First-principles data

Task: estimate the r²SCAN result for manganese carbodiimide (MnCN2) in #166.
Answer: magnetisation μ0M in r2SCAN 0.00 T

Task: estimate the r2SCAN+U result for Mg3MnO4 in #166.
Answer: density 4.10 g/cm³ and energy above competing phases 13 meV/atom

Task: estimate the r²SCAN result for Pd3Al in Pm-3m.
Answer: shear modulus 55 GPa and Young's modulus 149 GPa

Q: What does r2SCANh give for KAgC2O5 in P21?
A: The calculated band gap is 4.43 eV.

Q: What does PBE give for CaZnAsH in #156?
A: The formation energy is -0.65 eV per atom.

Task: estimate the HSE06 result for Hf2ZrN4 in #63.
Answer: calculated band gap 0.71 eV

Q: What does r²SCAN give for SrRhF7 in #2?
A: The density is 3.92 g/cm³, the energy above competing phases is 13 meV/atom and the cohesive energy is 3.96 eV/atom.

Q: What does r²SCAN give for KCaBi in #129?
A: The volume is 40.9 Å³ per atom.

Q: What does r²SCAN give for TiCoBi in #216?
A: The calculated band gap is 1.01 eV.

Task: estimate the r²SCAN result for TlCuW2O8 in #2.
Answer: formation energy -1.75 eV per atom

Q: What does PBE give for DyNiGa in #62?
A: The density is 8.94 g/cm³, the energy above competing phases is -37 meV/atom and the states at Fermi level is 0.64 per eV per atom.

Q: What does r2SCAN+U give for ScWO4 in #30?
A: The net magnetic moment is 0.00 μB per atom.